r2SCAN predicts that Fe4CoGe2 in R-3m, no. 166 has an interband ε2 (3 eV) of 12 and an interband ε2 (5 eV) of 9.5. r2SCAN gives PdCu6Au in P4/mmm, no. 123 a states at the Fermi level per eV per atom of its element (Pd 4d) of 0.14, a states at the Fermi level per eV per atom of its element (Cu 3d) of 0.093 and a states at the Fermi level per eV per atom of its element (Au 5d) of 0.048. r2SCAN+rVV10 predicts that CrNbTe5 in P21/m, no. 11 has a states at the Fermi level of 0.16 per eV per atom. r2SCAN predicts that Sr6PdAu5 in Cmmm, no. 65 has a shear modulus of 19.5 GPa, a Young's modulus of 50.9 GPa, a Poisson ratio of 0.31, a density of 8.23 g/cm³, a hydrostatic bulk modulus of 44.3 GPa and a universal anisotropy index of 0.01. r2SCAN+rVV10 predicts that AuTcBr6 in C2/m, no. 12 has a theoretical least direct gap of 0.54 eV and a theoretical band gap with spin-orbit coupling of 0.46 eV. r2SCAN gives NdCu2Si2 in I4/mmm, no. 139 an electrons per atom (filled shells, Nd 5d) of 2.5, a band centre from the Fermi level (filled shells, Nd 5d) of -2.83 eV, an electrons per atom (filled shells, Cu 3d) of 9.7, a band centre from the Fermi level (filled shells, Cu 3d) of -3.73 eV, an electrons per atom (filled shells, Si 3p) of 3.2 and a band centre from the Fermi level (filled shells, Si 3p) of -3.41 eV. r2SCAN predicts that Mg2RuGe in P63/mmc has an elastic constant (C11) of 203 GPa, an elastic constant (C12) of 107 GPa, an elastic constant (C13) of 52.4 GPa, an elastic constant (C33) of 111 GPa and an elastic constant (C44) of 52.8 GPa. r2SCAN predicts that CaAlGe in Pnma, no. 62 has a formation energy of -0.5 eV per atom. r2SCAN predicts that YbPdIn4 in Cmcm has a states at the Fermi level of 0.46 per eV per atom. r2SCAN+rVV10 gives indium(III) telluride (In2Te3) in Cc, no. 9 a hole mass (at 3° from c) of 0.26 m_e, a hole mass (at 3° from the normal to the bc plane) of 1.1 m_e and a hole mass (along b) of 2.9 m_e. Experiment gives In2Te3 (α, F-43m) a hole mass of 1.23 m_e. r2SCAN gives BaAuZn2Al in I4mm, no. 107 a nearest neighbours (Au–Al) of 2.59 Å, a nearest neighbours (Zn–Al) of 2.63 Å and a nearest neighbours (Ba–Zn) of 3.47 Å. r2SCAN+rVV10 predicts that Pb3U2Se8 in C2/m has a sizes of spin moments (with spin-orbit coupling, U) of 1.25 μB.